DFT results

When InP in P4$_{2}$/mnm is calculated with PBEsol+SOC (remark: doubtful: it includes the strain energy of another functional's geometry), the relative energy vs. the sphalerite-type polymorph is 68.94 meV per atom.

We ran HSE06 on LiNbO$_{3}$ in P$\bar{1}$ and found that its calculated band-gap energy is 5.13 eV. When LiNbO3 (ferroelectric, R3c) is measured, the optical gap is 3.78 eV (direct, optical absorption).

When ZnCN$_{2}$ in R$\bar{3}$m is calculated with r2SCAN+rVV10, the G$_{Hill}$ is 31.20 GPa, the E$_{VRH}$ is 86.63 GPa, the ω$_{max}$(Γ) of the simulation cell is 2076 cm-1 and the isotropic Poisson ratio (VRH) is 0.388.

We ran M06-HF on hexagonal WSi$_{2}$ in P6$_{2}$22 and found that its calculated band-gap energy is 4.93 eV. Experiment gives WSi2 (hexagonal, P6222) a band gap of 0.4 eV (film, resistivity vs temperature).

We ran optB88-vdW on NbMoSi$_{4}$ in C2/m and found that its N(E) within ~0.2 eV of E$_{F}$ is 0.279 states/eV per atom.

When gamma′-Co$_{3}$Al is calculated with r2SCAN, the N(E) within ~0.4 eV of E$_{F}$ is 0.581 states/eV per atom, the spin polarization around the Fermi energy is -43.71 %, the ω$_{max}$(Γ) of the simulation cell is 371.3 cm-1 and the highest spin magnetic moment among all atomic sites is 1.612 μ_B.

When Lu5C in R-3m is calculated with PET-OMAD-S (machine-learned potential), the formation energy from the elements is -0.14 eV per atom.

When Y$_{4}$Cu$_{3}$AgSn$_{2}$ in Cm is calculated with r2SCAN, the formation energy from the elements is -0.50 eV per atom.

We ran PBEsol on MgZn$_{2}$F$_{6}$ in P$\bar{3}$1m and found that its formation energy from the elements is -2.68 eV per atom.

When CsRbV$_{2}$N$_{4}$ in F$\bar{4}$3m (ε_[110] = +2%, uniaxial) is calculated with AM05, the calculated band-gap energy is 0.48 eV.

When AlIn3GeO8 in Cm is calculated with optPBE-vdW, the directional harmonic mean hole mass ⟨1/m$_{h}$*⟩⁻¹ is 1.791 m0.

When In$_{2}$GaP$_{2}$Sb in P3m1 is calculated with PET-OMat-S (machine-learned potential), the softest optical mode frequency at q = 0 (negative if unstable) is 39.46 cm-1.

We ran HSE06 on CdZn$_{7}$Se$_{2}$Te$_{6}$ in Pmm2 (-1.6% isotropic strain within the (010) plane) and found that its calculated smallest direct gap is 1.893 eV.

We ran r2SCAN on Ta$_{2}$HfSi$_{6}$ in C222 and found that its density is 8.796 g/cm³, its nearest-neighbor distance averaged over all atoms is 2.587 Å, its lattice parameter along the a axis is 4.840 Å, its b-axis length is 8.329 Å, its unit cell dimension c is 6.640 Å and its average Hf-site bond length (10 nearest neighbors) is 2.733 Å.

We ran r2SCAN on InGaTe$_{2}$ in I4/mcm (-1.5% [100] uniaxial strain, lateral dimensions fixed) (remark: doubtful: differences from other cells or methods may come from unequal k-meshes, smearings or other settings) and found that its softest optical mode frequency at q = 0 (negative if unstable) is -35.98 cm-1.

When CaZn$_{4}$Si$_{3}$ in P4/mmm is calculated with r2SCAN, the atomic volume is 17.4 Å³ per atom.